Computed values

Hf8Zr4AlGa3 (Fmm2) by DFT-LDA (remark: doubtful: the cell and its end members may not have kept one structure) => ΔH_mix relative to Hf2ZrAl (Pmm2) and Hf2ZrGa (Pmm2) 0.151 meV/atom